First-principles data

CoNiPd2Ge2Si2 [Pm] / SevenNet-0 (machine-learned potential) / formation energy: -0.41 eV atom⁻¹
δ-GaSe [P6$_{3}$mc, hexagonal] / SevenNet-0+D3(BJ) (machine-learned potential) / formation energy: -0.58 eV atom⁻¹ [experiment: GaSe (phase not stated): formation enthalpy = -146.4 kJ/mol (298 K)]
FeO [P42/mmc] / PBE (remark: not the ground state) / formation energy: -0.90 eV atom⁻¹ [experiment: FeO (Fm-3m): formation enthalpy = -272 kJ/mol, or -1.41 eV/atom]
triclinic TaNb$_{2}$WO$_{8}$ [P$\bar{1}$, triclinic] / LDA (remark: doubtful: it includes the strain energy of another functional's geometry) / formation energy: -2.90 eV atom⁻¹
trigonal ordered W$_{0.5}$Mo$_{0.5}$N [P3m1, trigonal] / r²SCAN / formation energy: -0.17 eV atom⁻¹
rhombohedral Ti$_{2}$CN [R$\bar{3}$m, rhombohedral] / LDA / formation energy: -1.60 eV atom⁻¹
cubic Ca$_{6}$SnPbO$_{2}$ [Fm$\bar{3}$m, cubic] / PBE / formation energy: -1.59 eV atom⁻¹
Pb2Bi2Fe2ZrTiO12 [C2] / PBEsol (remark: not the ground state) / formation energy: -1.84 eV atom⁻¹
monoclinic TiTaC$_{2}$ [P2/m, monoclinic] / r²SCAN / formation energy: -0.95 eV atom⁻¹
CsCl-type CoSi [Pm$\bar{3}$m, cubic] / vdW-DF (remark: doubtful: it includes the strain energy of another functional's geometry) / formation energy: -0.10 eV atom⁻¹ [experiment: CoSi (P213): formation enthalpy = -100 kJ/mol (298 K)]
rhombohedral TiInO$_{3}$ [R3c, rhombohedral] / PBEsol / formation energy: -2.23 eV atom⁻¹
orthorhombic TiPBr [Pmmn, orthorhombic] / PBE+D3(BJ) / formation energy: -1.01 eV atom⁻¹
cubic Ta$_{3}$Sb [Pm$\bar{3}$n, cubic] / PBE / formation energy: -0.09 eV atom⁻¹
GaBAl2N2P2 [Pm] / PBEsol / formation energy: -0.58 eV atom⁻¹
SnPtS2Se2 [P2/m], sheet, 1 layer / rev-vdW-DF2 / formation energy: -0.34 eV atom⁻¹
Bi2ScTiO6 [R3] / PBE / formation energy: -2.23 eV atom⁻¹